PBE gives a 2D sheet of Br<sub>2</sub>Ca (on the lattice of PbBr2) a mean distance to the nearest neighbour of 2.973 Å, a height between the outermost atoms of 2.925 Å and a mean distance from the Ca site to its 6 nearest neighbours of 2.973 Å.
PBEsol gives orthorhombic MgGeN2 [Pna21] (+1.5% uniaxial strain along [001], other dimensions held) a mean distance to the nearest neighbour of 1.920 Å, a shortest distance from Ge to its first shell of neighbours of 1.861 Å and a longest distance from Ge to its first shell of neighbours of 1.880 Å.
PBEsol gives SiGe2N4 [P21/m] (+2.25% shear strain between [001] and [010]) a mean distance to the nearest neighbour of 1.783 Å, a shortest distance from N to its first shell of neighbours of 1.735 Å and a longest distance from N to its first shell of neighbours of 1.866 Å.
PBEsol gives ordered Hf<sub>0.5</sub>Zr<sub>0.5</sub>N [P4/mmm] (on the lattice of HfTiN2) a mean distance to the nearest neighbour of 2.181 Å and a mean distance from the Zr site to its 6 nearest neighbours of 2.186 Å.